First-principles data

## bilayer of WSiGeN4 (N-Si-N-W-N-Ge-N from the bottom) on WSi2N4 sliding from AbBcBbA BcCaCcB to AbBcBbA CaAbAaC stacking, sites labeled bottom to top, uppercase for anions and lowercase for cations, strained to the same lattice parameter
optB86b-vdW results
remark: not checked against measurements; this method probably binds layers somewhat too strongly
interlayer binding energy (in AbBcBbA BcCaCcB stacking): 27.38 meV/Å²
sliding barrier (out of AbBcBbA BcCaCcB stacking): 12.67 meV per unit cell
sliding barrier per area (out of AbBcBbA BcCaCcB stacking): 1.702 meV/Å²
sliding barrier (out of AbBcBbA CaAbAaC stacking): 12.63 meV per unit cell

## ordered Hf<sub>0.5</sub>Zr<sub>0.5</sub>O<sub>2</sub> (No. 7), Rh<sub>Hf</sub> center, N↑ − N↓ equivalent to 1 μB at q = -4 and 0 μB at q = -5, higher-lying local minimum at q = -4
HSE06 + one-dimensional multiphonon theory results
remark: it has rearranged away from the named sites; one charge is never the lowest (negative U); the repulsion is overstated; such values missed their lab check badly, and real capture can be far faster
direct non-radiative multiphonon capture cross-section for electrons at 300 K, defect initially in charge state -4: 1.8e-21 cm²
direct non-radiative multiphonon capture cross-section for electrons at 150 K, defect initially in charge state -4: 2.8e-23 cm²
direct non-radiative multiphonon capture cross-section for electrons at 450 K, defect initially in charge state -4: 1.2e-20 cm²
electron capture coefficient C<sub>n</sub> at 300 K by direct multiphonon capture, initial charge state -4: 1.5e-14 cm³/s
activation energy of the electron capture cross-section near 300 K, charge state -4: 0.13 eV

## a-HfO<sub>2</sub> on a-InGaZnO<sub>4</sub>, O atom (bonded to 2 Zn at 1.87 to 2.12 Å, 1 Ga at 1.90 Å and 1 In at 2.29 Å; 4.5 Å from the defect's centre; 1.4 Å into the amorphous InGaZnO4 from the interface) at an O vacancy (charge +2; 2.4 Å into the amorphous InGaZnO4 from the interface) in a stack
HSE06 ΔSCF results
remark: atoms' shifts narrowly missed their lab check; one small model of the interface; includes a wider rearrangement of the stack; atoms move off their sites
O 1s binding energy shift relative to the average inside the defect-free amorphous InGaZnO<sub>4</sub>: 0.19 eV

## AlSb (F-43m), cleavage on the (111) plane, cut between atomic planes 2.67 Å apart, with Al outermost on one side and Sb on the other
PBEsol on rescaled r2SCAN geometries results
remark: not checked against measurements; may depend on the slab's thickness
ideal work of separation W<sub>sep</sub> to create two unrelaxed surfaces: 2.20 J m-2